CsCl-type CsH, neutral vacancy on the Cs sublattice, 32-atom supercell / DFT (PBE) / mean outward NN displacement Δr around the defect: 0.142 Å / maximum displacement of a host atom from its unrelaxed position: 0.387 Å
monoclinic Al5GaSb6 in Cm, #8, (010) slab, 13.2 Å thin film / DFT (r2SCAN) / electron affinity (EA): 4.05 eV
rhombohedral NiPd in R-3m, #166, (11-20) slab, 8.1 Å thin film / MEAM (force field) / surface energy per unit area: 1.64 J m-2
tetragonal Sr2CuO4 in I4/mmm, #139, (001) slab, 6.1 Å thin film / DFT (PBEsol) / WF: 3.81 eV
orthorhombic Mg3Se2S in Cmc2_1, #36, (010) slab, 10.8 Å thin film / DFT (PBEsol) / surface energy per unit area: 0.50 J m-2
tetragonal In in I4/mmm, #139, (001) slab, 18.0 Å thin film / DFT (PBE) / electronic DOS in a window of about ±0.2 eV centered on the Fermi energy: 0.491 states/eV per atom
CrCo3O8 in R-3m / PBE+D3(BJ) / atomic volume: 10.2 A^3/atom
trigonal Te in P3_221, #154, substitutional Bi, site fraction 1/27 / DFT (PBEsol) (remark: doubtful) / c-axis length: 5.929 Å
trigonal InAlSbAs in P3m1, #156, (11-20) slab, 15.3 Å thin film / r2SCAN+D3(BJ)-ATM / computed band gap: 1.01 eV
Pb2HfTiO6 in R3m / hybrid DFT (HSE06) / computed band gap: 4.08 eV
tetragonal gamma-LiAlO2, (001) slab, 7.8 Å thin film / hybrid DFT (HSE06) / computed band gap: 5.40 eV
tetragonal Sr2HfRuO6 in I4/m, #87, Cl atom occupying an O lattice site (6-fold site), 16.7% Cl substitution / DFT (PBEsol) / a: 5.632 Å / c-axis length: 9.364 Å / ⟨d⟩ from the doped site to its 2 NNs: 2.627 Å / ΔV/V (per-atom volumes): 17.16 %
TiGeO4 in Pmn21, (100) surface, 7.3 Å film / LDA+U / valence band maximum below the vacuum level: 6.12 eV
monoclinic Y3AlO6 in Cm, #8, (010) slab, 5.2 Å thin film / revPBE / electron affinity (EA): 1.33 eV
orthorhombic HfSnO4 in Cmmm, #65, (010) slab, 6.8 Å thin film / DFT (PBEsol) / valence band maximum below the vacuum level: 7.59 eV
Al2PAs in R3m, (11-20) surface, 5.9 Å film / rev-vdW-DF2 / electron affinity (EA): 5.30 eV